Calculated properties

r2SCAN+rVV10 gives antifluorite Li2Se (Fm-3m) a calculated lowest direct bandgap of 4.06 eV.